Compound	System	Functional	Remark	Initial-state Zn 1s binding-energy shift (relative to its element's mean in the defect-free film) [eV]	Initial-state Zn 1s binding-energy shift (relative to the same atom without the defect) [eV]
non-crystalline In-Zn oxide of metal composition In:Zn = 1:3	Zn atom (bonded to 4 O; 3.77 Å from the defect) at interstitial H (charge -1; as a hydroxyl; nearest metals Zn at 2.3 Å, Zn at 2.5 Å, Zn at 2.7 Å, In at 2.7 Å and In at 2.7 Å)	r²SCAN	not checked against measurements; a learned potential made the glass; it may ionize in a larger cell; metals trap two of the electrons, and in HSE06 such forms are almost never as stable as charge +1; without the cell's charged background, about 0.2 eV higher per unit of positive charge; with the core hole its sign may differ	0.01	-0.07
non-crystalline In-Zn oxide of metal composition In:Zn = 1:2	Zn atom (neighbours O at 1.90, 1.91 and 1.93 Å; nearest metal Zn at 2.97 Å; 2.21 Å from the defect) at an O vacancy (charge +2; the missing O was bonded to 3 In and 1 Zn; nearest metals In at 2.2 Å, Zn at 2.2 Å, In at 2.5 Å, In at 2.5 Å and Zn at 3.2 Å)	r²SCAN	not checked against measurements; a learned potential made the glass; includes a lasting rearrangement of the glass; without the cell's charged background, about 0.2 eV higher per unit of positive charge; with the core hole its sign may differ	0.91	1.01
non-crystalline Ga-Zn oxide of metal composition Ga:Zn = 1:2	Zn atom (bonded to 4 O; 2.60 Å from the defect) at interstitial H (charge -1; as a hydroxyl; nearest metals Zn at 2.2 Å, Zn at 2.4 Å, Zn at 2.5 Å, Zn at 2.6 Å and Zn at 2.7 Å)	r²SCAN	not checked against measurements; a learned potential made the glass; metals trap two of the electrons, and in HSE06 such forms are almost never as stable as charge +1; includes a lasting rearrangement of the glass; without the cell's charged background, about 0.2 eV higher per unit of positive charge; with the core hole its sign may differ	-0.01	-0.20
amorphous In-Zn oxide (In:Zn = 1:5)	Zn atom (bonded to 4 O; 3.93 Å from the defect) at interstitial H (charge -1; as H on metal; nearest metals Zn at 1.7 Å, Zn at 1.7 Å, Zn at 2.9 Å, Zn at 3.1 Å and Zn at 3.2 Å)	r²SCAN	not checked against measurements; a learned potential made the glass; usually not the lowest form at this charge; without the cell's charged background, about 0.2 eV higher per unit of positive charge; with the core hole its sign may differ	-0.33	-0.05
amorphous indium gallium zinc oxide with an atomic ratio of In:Ga:Zn = 5:1:6	Zn atom (bonded to 4 O; 3.32 Å from the defect) at an O vacancy (charge 0; the missing O was bonded to 1 In, 1 Ga and 2 Zn; nearest metals Ga at 1.4 Å, Zn at 1.6 Å, Zn at 1.7 Å, In at 2.7 Å and Zn at 3.3 Å)	r²SCAN	not checked against measurements; a learned potential made the glass; with the core hole its sign may differ	0.32	-0.04
non-crystalline Ga-Zn oxide of metal composition Ga:Zn = 2:1	Zn atom (neighbours O at 1.85, 1.90 and 1.95 Å; nearest metal Ga at 2.85 Å; 2.48 Å from the defect) at an O vacancy (charge +2; the missing O was bonded to 2 Ga and 1 Zn; nearest metals Ga at 1.9 Å, Ga at 2.1 Å, Zn at 2.5 Å, Ga at 3.4 Å and Ga at 3.5 Å)	r²SCAN	not checked against measurements; a learned potential made the glass; without the cell's charged background, about 0.2 eV higher per unit of positive charge; with the core hole its sign may differ	0.83	0.89
non-crystalline Ga-Zn oxide of metal composition Ga:Zn = 1:5	Zn atom (bonded to 4 O; 2.43 Å from the defect) at an O vacancy with one H 2.6 Å away (charge -1; as H on metal; the missing O was bonded to 1 Ga and 2 Zn; the metals nearest to the vacant site are Zn at 1.4 Å, Zn at 1.5 Å, Zn at 1.8 Å, Ga at 2.5 Å and Zn at 2.9 Å)	r²SCAN	not checked against measurements; a learned potential made the glass; it may ionize in a larger cell; metals trap two of the electrons, and in HSE06 such forms are almost never as stable as charge +1; without the cell's charged background, about 0.2 eV higher per unit of positive charge; with the core hole its sign may differ	0.10	0.19
amorphous indium gallium zinc oxide with an atomic ratio of In:Ga:Zn = 1:3:6	Zn atom (with a share of the trapped electrons; neighbours O at 1.98, 2.04 and 2.18 Å; nearest metal Ga at 2.61 Å; 1.67 Å from the defect) at an O vacancy (charge 0; the missing O was bonded to 1 Ga and 3 Zn; nearest metals Ga at 1.6 Å, Zn at 1.7 Å, Zn at 1.8 Å, Zn at 2.7 Å and Zn at 3.0 Å)	r²SCAN	not checked against measurements; a learned potential made the glass; with the core hole its sign may differ	0.90	0.80
non-crystalline Ga-Zn oxide of metal composition Ga:Zn = 1:1	Zn atom (bonded to 4 O; 2.85 Å from the defect) at interstitial H (charge -1; as a hydroxyl; nearest metals Zn at 2.3 Å, Zn at 2.4 Å, Ga at 2.6 Å, Zn at 2.9 Å and Ga at 2.9 Å)	r²SCAN	not checked against measurements; a learned potential made the glass; metals trap two of the electrons; includes a lasting rearrangement of the glass; without the cell's charged background, about 0.2 eV higher per unit of positive charge; with the core hole its sign may differ	-0.09	0.00
amorphous indium gallium zinc oxide with an atomic ratio of In:Ga:Zn = 1:1:2	Zn atom (bonded to 3 O; to 4 O without the defect; 2.27 Å from the defect) at an O vacancy (charge 0; the missing O was bonded to 2 In, 1 Ga and 1 Zn; nearest metals Ga at 1.6 Å, In at 1.9 Å, Zn at 2.3 Å, In at 2.7 Å and Ga at 3.0 Å)	r²SCAN	not checked against measurements; a learned potential made the glass; includes a lasting rearrangement of the glass; with the core hole its sign may differ	1.18	0.79
amorphous In-Ga-Zn oxide (In:Ga:Zn = 2:1:2)	Zn atom (bonded to 4 O; 3.88 Å from the defect) at interstitial H (charge -1; as a hydroxyl; nearest metals Zn at 2.5 Å, In at 2.8 Å, In at 3.0 Å, In at 3.1 Å and Zn at 3.2 Å)	r²SCAN	not checked against measurements; a learned potential made the glass; metals trap two of the electrons, and in HSE06 such forms are almost never as stable as charge +1; without the cell's charged background, about 0.2 eV higher per unit of positive charge; with the core hole its sign may differ	0.06	0.00
amorphous indium gallium zinc oxide with an atomic ratio of In:Ga:Zn = 2:1:3	Zn atom (bonded to 3 O and 1 H; to 4 O without the defect; 1.68 Å from the defect) at an O vacancy holding one H (charge -1; as H on metal; the missing O was bonded to 1 In and 3 Zn; nearest metals In at 1.6 Å, Zn at 2.0 Å, Zn at 2.0 Å, Zn at 2.2 Å and Zn at 3.1 Å)	r²SCAN	not checked against measurements; a learned potential made the glass; it may ionize in a larger cell; metals trap two of the electrons, and in HSE06 such forms are almost never as stable as charge +1; without the cell's charged background, about 0.2 eV higher per unit of positive charge; with the core hole its sign may differ	0.47	0.00
amorphous In-Zn oxide (In:Zn = 2:1)	Zn atom (bonded to 4 O; 3.20 Å from the defect) at interstitial H (charge +1; as a hydroxyl; nearest metals In at 2.6 Å, Zn at 2.6 Å, In at 2.7 Å, In at 2.7 Å and In at 3.0 Å)	r²SCAN	not checked against measurements; a learned potential made the glass; includes a lasting rearrangement of the glass; without the cell's charged background, about 0.2 eV higher per unit of positive charge; with the core hole its sign may differ	0.05	0.15
non-crystalline In-Zn oxide of metal composition In:Zn = 1:1	Zn atom (bonded to 5 O; to 4 O without the defect; 3.83 Å from the defect) at an O vacancy with one H 2.2 Å away (charge -1; as H on metal; the missing O was bonded to 2 In and 1 Zn; the metals nearest to the vacant site are Zn at 1.7 Å, In at 1.7 Å, In at 1.9 Å, Zn at 3.1 Å and Zn at 3.5 Å)	r²SCAN	not checked against measurements; a learned potential made the glass; it may ionize in a larger cell; metals trap two of the electrons, and in HSE06 such forms are almost never as stable as charge +1; without the cell's charged background, about 0.2 eV higher per unit of positive charge; with the core hole its sign may differ	0.03	-0.15
amorphous In-Ga-Zn oxide (In:Ga:Zn = 3:2:1)	Zn atom (bonded to 5 O; 3.91 Å from the defect) at an O vacancy holding one H (charge -1; as H on metal; the missing O was bonded to 2 In, 1 Ga and 1 Zn; nearest metals Zn at 1.8 Å, Ga at 2.0 Å, In at 2.2 Å, In at 2.6 Å and In at 3.3 Å)	r²SCAN	not checked against measurements; a learned potential made the glass; it may ionize in a larger cell; metals trap two of the electrons, and in HSE06 such forms are almost never as stable as charge +1; includes a lasting rearrangement of the glass; without the cell's charged background, about 0.2 eV higher per unit of positive charge; with the core hole its sign may differ	-0.27	0.07
amorphous indium gallium zinc oxide with an atomic ratio of In:Ga:Zn = 2:3:1	Zn atom (bonded to 3 O; to 4 O without the defect; 3.59 Å from the defect) at interstitial H (charge -1; as a hydroxyl; nearest metals Ga at 2.3 Å, In at 2.7 Å, In at 2.8 Å, In at 3.1 Å and Ga at 3.2 Å)	r²SCAN	not checked against measurements; a learned potential made the glass; it may ionize in a larger cell; metals trap two of the electrons, and in HSE06 such forms are almost never as stable as charge +1; without the cell's charged background, about 0.2 eV higher per unit of positive charge; with the core hole its sign may differ	0.15	0.26
amorphous InGaZnO4 (cooled at 3 K/ps)	Zn atom (bonded to 5 O; 3.22 Å from the defect) at an O vacancy (charge 0; the missing O was bonded to 2 In and 1 Ga; nearest metals In at 1.4 Å, In at 2.3 Å, Ga at 2.4 Å, In at 3.1 Å and Zn at 3.2 Å)	r²SCAN	not checked against measurements; a learned potential made the glass; with the core hole its sign may differ	0.43	0.06
amorphous indium gallium zinc oxide with an atomic ratio of In:Ga:Zn = 1:3:2	Zn atom (bonded to 4 O; 2.27 Å from the defect) at interstitial H (charge +1; as a hydroxyl; nearest metals Zn at 2.3 Å, Ga at 2.3 Å, Zn at 2.8 Å, Ga at 2.9 Å and Ga at 3.0 Å)	r²SCAN	not checked against measurements; a learned potential made the glass; includes a lasting rearrangement of the glass; without the cell's charged background, about 0.2 eV higher per unit of positive charge; with the core hole its sign may differ	0.05	-0.14